Computed values

[LAK ΔSCF on r2SCAN geometries] amorphous InGaZnO4 of low density (5.24 g/cm³), metal with a share of the trapped electrons at an O vacancy holding one H (charge -1; with two electrons trapped on metals) (remark: not checked against measurements; a learned potential made the glass; some sites may ionize in a larger cell; some sites include a lasting rearrangement of the glass; most sites are probably less stable than at charge +1): intersite spread in the chemical shift of the In 3d photoelectron binding energy (1σ, restricted to the 23 sites where that atom is In) = 0.38 eV